At the GGA-PBEsol level, diffusion of Ca-site Ti via Ca vacancies in cubic CaF2 (path: the lowest for long-range travel, charge 0) (remark: not checked against measurements) shows a migration barrier of 1.61 eV.
At the r²SCAN level, Sn hopping between interstitial positions in tetragonal Si2W (space group I4/mmm) (remark: not checked against measurements) shows an activation energy for migration within the (001) plane of 2.86 eV and an upper bound on the 3D migration barrier of 4.14 eV.
According to r²SCAN, Ru migration by the vacancy mechanism in RhAl (space group Pm-3m) (on Rh's site, paired with a vacancy of Rh) (remark: not checked against measurements; activation energies built on it missed their lab check) has an activation energy for migration in three dimensions of 4.18 eV and an E_saddle,max (solute hops) − E_min (solute–vacancy pair) of 4.18 eV.
At the HSE level, diffusion of Ga-site Hf via Ga vacancies in zinc-blende GaP (path: the lowest for long-range travel, charge -2) (remark: not checked against measurements) shows a migration barrier of 2.16 eV.
According to r²SCAN, In hopping between interstitial positions in tetragonal O4SiZr (space group I41/amd) (path: the lowest for long-range travel along one line, charge +1) (remark: not checked against measurements) has a migration barrier of 0.18 eV, a pressure derivative of the migration barrier, dE_m/dP of 0.2 Å3, a rate of change of the diffusion barrier with equibiaxial tensile strain in the (001) plane of -1 meV/% and a dE_m/dε (uniaxial stress ∥ [100], tensile ε > 0) of 0 meV/%.
At the RPBE level, diffusion of the pair of substitutional Sn and a vacancy on Ni sites along the (011) twin boundary in MnP-type NiSi (remark: not checked against measurements; the defect's lowest form includes an antisite, and might come apart; a path might leave an antisite behind) shows an activation energy for migration along [100] of 1.56 eV, an activation energy for migration along [01-1] of 2.23 eV, a minimum migration barrier over directions, relative to the bulk value of -0.64 eV and a migration barrier in the easiest direction minus the bulk's, plus the segregation energy of -1.31 eV.
According to RPBE on r2SCAN geometries, In diffusion via vacancies in cubic RuSi (space group Pm-3m) (substitutional on the Si site, paired with V_Si) (remark: not checked against measurements; activation energies built on it missed their lab check) has an activation energy for migration in three dimensions of 2.09 eV and an E_saddle,max (solute hops) − E_min (solute–vacancy pair) of 2.09 eV.
At the r²SCAN level, Os diffusion via vacancies in orthorhombic Si2Ti (space group Fddd) (Ti-site substitutional–vacancy pair, vacancy also on the Ti site, a shortest and c longest axis) (remark: not checked against measurements; activation energies built on it missed their lab check) shows an E_m along [011] of 4.50 eV, an upper bound on the 3D migration barrier of 4.63 eV and an E_saddle,max (solute hops) − E_min (solute–vacancy pair) of 4.50 eV.